When Zr2O2SeS (P4/nmm) is calculated with r²SCAN+rVV10, the computed minimum direct band gap is 1.09 eV.